Computed values

Task: estimate the DFT (r2SCAN) result for an O atom (bonded to 3 In and 1 Zn; 3.56 Å from the defect) at an O vacancy with one H 3.5 Å away (charge -1; as H on metal; the missing O was bonded to 1 In and 3 Zn; the metals nearest to the vacant site are In at 1.6 Å, Zn at 1.9 Å, Zn at 2.6 Å, Zn at 2.6 Å and Zn at 3.0 Å) in non-crystalline In-Zn oxide of metal composition In:Zn = 1:5 (remark: not checked against measurements; a learned potential made the glass; metals trap two of the electrons, and in HSE06 such forms are almost never as stable as charge +1; includes a lasting rearrangement of the glass; without the cell's charged background, about 0.2 eV higher per unit of positive charge; with the core hole its sign may differ).
Answer: initial-state O 1s binding-energy shift (relative to its element's mean in the defect-free film) -0.23 eV and initial-state O 1s binding-energy shift (relative to the same atom without the defect) -0.38 eV

Task: estimate the HSE06 ΔSCF on r²SCAN+rVV10 geometries result for a Cl atom (bonded to Hf; Cl-Hf 2.35 Å) of intact adsorbed HfCl4 on bare diamond(100), with symmetric dimers (2×1) (coverage 0.99 per nm²) (remark: not checked against measurements; a lower magnetic state wasn't used).
Answer: core-level Cl 2p3/2 binding-energy shift (relative to Cl bonded to Hf in gaseous HfCl4) -1.96 eV